Simulation summary

formula  case  functional  remark  vacuum level difference between the polar faces (positive minus negative) [eV]
a free-standing (101) film of 8 cation layers cut from polar orthorhombic (Pca21) HfO2  polar axis c, bare  LDA on r2SCAN+rVV10 geometries  not checked against measurements; it may have no barrier to the lower form; only metastable  -2.40
freestanding (011)-oriented Hf0.5Zr0.5O2 thin film 8 cation layers thick, cut from the ferroelectric orthorhombic Pca2_1 phase  P ∥ c, alternating Hf/Zr planes, 1 H2O(ads)/37 Å² on each face  LDA on r2SCAN+rVV10 geometries  not checked against measurements; it may have no barrier to the lower form; sensitive to the arrangement of H; only metastable  -1.84